Calculated properties

compound	case	method	remark	result
Ag_4 on TiN(111):F, with F in all sites of the next N layer	lowest-energy structure found, unreacted with the surface	RPBE	the same calculation in r2SCAN+rVV10 missed its lab check; a larger cell may hold a lower, longer shape; a cluster changed between flat and heaped in this method; an idealized termination; the flat form isn't level	binding energy per atom relative to isolated adatoms (positive = bound) 0.98 eV; detachment energy of one atom to an isolated adatom 1.53 eV; per-atom energy with the bulk metal as zero 1.02 eV; binding energy per atom relative to free atoms (positive = bound) 0.99 eV; energy to split into supported clusters of 2 and 2 atoms 0.79 eV
Mn_6 on the (101) face of α-cristobalite SiO$_2$, single silanol number 4.9 OH/nm²	lowest-energy structure found, unreacted with the surface	HSE06+D3(BJ)//r2SCAN+rVV10	the same calculation in r2SCAN+rVV10 missed its lab check; may include a change of the surface itself; a much lower form may have been missed; rests on an intact structure that is metastable against reacting with the surface; the program warned about an electronic state; its magnetic state differs between methods	binding energy per atom relative to isolated adatoms (positive = bound) 0.59 eV
Cu_4 on fully CH$_3$-terminated Si(111) (one CH$_3$ on each top Si atom)	lowest-energy structure found, unreacted with the surface	DFT-PBEsol	the same calculation in r2SCAN+rVV10 missed its lab check; an atom lies within the surface; includes the cost of raising sunken adatoms to the surface	binding energy per atom relative to isolated adatoms (positive = bound) -0.64 eV
a 4-atom Sb cluster on bare α-Al2O3(0001)	lowest form found, unreacted with the surface	r2SCAN+rVV10	this method missed its lab check	binding energy per atom relative to isolated adatoms (positive = bound) 1.42 eV; detachment energy of one atom to an isolated adatom 1.85 eV; binding energy per atom relative to free atoms (positive = bound) 2.52 eV; energy to split into supported clusters of 2 and 2 atoms 1.63 eV